{"compound": "V_O with added N near the a-HfO2/a-In2O3 interface", "system": "2.0 Å into the amorphous HfO2 from interface 1", "method": "HSE", "remark": "one site in one model; a lower state of another sort isn't counted; a lower structure may be missing; includes a wider rearrangement of the stack; not checked against measurements", "binding energy with respect to atomic N (positive = exothermic binding), q = +2 → +2 [eV]": 2.78, "Eb(N) at EF = EC of a-In2O3 (vs. free N atom, Eb > 0 means bound) [eV]": 2.82}
{"compound": "V_O–N complex near the o-HfO2(100)/a-SiO2 interface", "system": "0.3 Å into the orthorhombic HfO2 from interface 1", "method": "HISS", "remark": "one site in one model; not checked against measurements", "binding energy with respect to atomic N (positive = exothermic binding), q = 0 → 0 [eV]": 5.23, "binding energy with respect to atomic N (positive = exothermic binding), q = -1 → -1 [eV]": 8.09, "binding energy (positive if bound) relative to a free N atom (Fermi level at the CBM of orthorhombic HfO2) [eV]": 7.05}
{"compound": "an O vacancy with added N near the interface of amorphous HfO2 on amorphous Al2O3", "system": "0.1 Å into the amorphous Al2O3 from interface 1", "method": "r²SCAN", "remark": "one site in one model; not checked against measurements", "binding energy with respect to atomic N (positive = exothermic binding), q = 0 → 0 [eV]": 6.72}
{"compound": "V_O with added N near the a-Al2O3/a-InGa3Zn2O8 interface", "system": "2.6 Å into the amorphous InGa3Zn2O8 from interface 1", "method": "HSE", "remark": "one site in one model; includes a wider rearrangement of the stack; a lower structure may be missing; its depth differs with its charge; not checked against measurements", "binding energy with respect to atomic N (positive = exothermic binding), q = +2 → +2 [eV]": 2.67, "binding energy of N relative to a free N atom (positive if bound), Fermi level at the VBM of amorphous InGa3Zn2O8 [eV]": 2.67}
{"compound": "regular Si-Si bond with added N near the SiO2/Si(001) interface (model 2)", "system": "1.9 Å into the Si from interface 1", "method": "HISS", "remark": "one site in one model; the defect moves or rebonds away from this site; not checked against measurements", "binding energy with respect to atomic N (positive = exothermic binding), q = +1 → +1 [eV]": 8.15, "nitrogen binding energy referenced to the free atom for a Fermi level at the silicon valence band edge (positive when bound) [eV]": 6.83, "BE relative to gas-phase atomic N (EF = (EC + EV)/2 of Si, positive = favorable binding) [eV]": 6.12}
{"compound": "oxygen-vacancy–nitrogen complex near the interface of amorphous-Al2O3-capped monolayer MoS2", "system": "1.5 Å into the amorphous Al2O3 from interface 1", "method": "r²SCAN+rVV10", "remark": "one site in one model; includes a wider rearrangement of the stack; its depth differs with its charge; not checked against measurements", "binding energy with respect to atomic N (positive = exothermic binding), q = +1 → +1 [eV]": 4.86}
{"compound": "an O vacancy with added N near the interface of amorphous Al2O3 on amorphous InGaZn4O7", "system": "0.2 Å into the amorphous Al2O3 from interface 1", "method": "HISS", "remark": "one site in one model; includes a wider rearrangement of the stack; not checked against measurements", "binding energy with respect to atomic N (positive = exothermic binding), q = 0 → 0 [eV]": 5.08}
{"compound": "V_O–N complex near the o-Hf0.5Zr0.5O2(100)/a-Al2O3 interface", "system": "0.7 Å into the amorphous Al2O3 from interface 1", "method": "HISS", "remark": "one site in one model; the defect moves or rebonds away from this site; includes a wider rearrangement of the stack; not checked against measurements", "binding energy with respect to atomic N (positive = exothermic binding), q = +1 → +1 [eV]": 3.83}